orthorhombic C$_2$H$_5$LiO$_2$ (space group Pbca) by r2SCAN+rVV10 => mean electron effective mass 2.80 electron masses
tetragonal Bi$_4$Ni$_4$ZrHf$_2$ (space group I$\bar{4}$2m) by HSE06 hybrid DFT => calculated band gap 0.67 eV